First-principles data

We ran ωB97X-D3(BJ) on the gas-phase abstraction Rh(Me-amd)(CO)₂ + NH₂ → Rh(CH₃NC(CH₂)NCH₃)(CO)₂ + NH₃ (Me-amd: N,N'-dimethylacetamidinate) and found that its Δ‡S at 298 K and 1 bar (doublet PES, referenced to separated reactants) is -146.6 J/(mol K) and its zero-point energy correction to the activation enthalpy from separated reactants (doublet pathway) is -1.1 kJ mol⁻¹.

We ran ωB97X-D3(BJ) on the gas-phase reaction WOF₄ + HBr → WOBrF₃ + HF and found that its entropy of activation at 298 K with respect to the free reactants (singlet channel, 1 bar standard state) is -143.9 J/(mol K) and its ZPVE term in the enthalpy barrier for the singlet channel with respect to infinitely separated reactants is 2.0 kJ mol⁻¹.

When gas-phase oxidative addition of HF at Rh(C₂H₄)₂(acac) to form RhH(C₂H₄)₂(acac)F (acac: acetylacetonate) is calculated with ωB97X-D3(BJ), the entropy of activation at 298 K with respect to the free reactants (singlet channel, 1 bar standard state) is -131.5 J/(mol K) and the ZPVE term in the enthalpy barrier for the singlet channel with respect to infinitely separated reactants is -0.2 kJ mol⁻¹.

When the gas-phase ligand-exchange reaction GeH₃CH₂CH₃ + Zn(C₂H₅)₂ → GeH₂(CH₂CH₃)₂ + ZnH(C₂H₅) is calculated with ωB97X-D3(BJ), the entropy of activation at 298 K with respect to the free reactants (singlet channel, 1 bar standard state) is -191.8 J/(mol K) and the ZPVE term in the enthalpy barrier for the singlet channel with respect to infinitely separated reactants is 1.9 kJ mol⁻¹.

We ran ωB97X-D3(BJ) on the gas-phase oxidative addition Ru(CH2CHCHCH2)(CO)2 + CH3OH → RuH(CH2CHCHCH2)(CH3O)(CO)2 and found that its entropy of activation at 298 K with respect to the free reactants (singlet channel, 1 bar standard state) is -174.9 J/(mol K) and its ZPVE term in the enthalpy barrier for the singlet channel with respect to infinitely separated reactants is -6.9 kJ mol⁻¹.

When the gas-phase protolysis Pt(CH3)2(cod) + CH3SH → Pt(CH3S)(CH3)(cod) + CH4 (cod: 1,5-cyclooctadiene) is calculated with ωB97X-D3(BJ), the entropy of activation at 298 K with respect to the free reactants (singlet channel, 1 bar standard state) is -176.3 J/(mol K) and the ZPVE term in the enthalpy barrier for the singlet channel with respect to infinitely separated reactants is -0.9 kJ mol⁻¹.

We ran ωB97X-D3(BJ) (ωB97X-V for some structures) on the gas-phase oxidative addition Ru(cymene) + CH3OH → RuH(cymene)(CH3O) (cymene: p-cymene) and found that its entropy of activation at 298 K with respect to the free reactants (singlet channel, 1 bar standard state) is -195.9 J/(mol K) and its ZPVE term in the enthalpy barrier for the singlet channel with respect to infinitely separated reactants is -5.4 kJ mol⁻¹.

We ran ωB97X-D3(BJ) on the gas-phase oxidative addition Ru(cod)(CO)2 + CH3CH2I → Ru(C2H5)(cod)I(CO)2 (cod: 1,5-cyclooctadiene) and found that its entropy of activation at 298 K with respect to the free reactants (singlet channel, 1 bar standard state) is -196.0 J/(mol K) and its ZPVE term in the enthalpy barrier for the singlet channel with respect to infinitely separated reactants is 1.8 kJ mol⁻¹.